Simulation summary

formula; case; functional; remark; net number of Pt atoms deposited per unit area per cycle at 300 °C [atoms/nm²]; net number of Si atoms deposited per unit area per cycle at 300 °C [atoms/nm²]
thermal ALD of PtSi on Si-terminated PtSi(011) (axes b < a < c) from Pt(PF3)4, then SiHCl3, then H2; doses: 10 Pa for 2 s then 100 Pa for 10 s then 100 Pa for 10 s, with 5 s purges; a mean-field microkinetic model on optB88-vdW//rev-vdW-DF2 (worse than guessing on published processes); "this model missed its lab check; growth from the precursor alone may be false; saturation is unsure, as dense layers rebuild the surface; unlimited, CVD-like growth from an endless supply of gas, off the film's composition, with solid PtP2 favoured"; 6.2; 0.00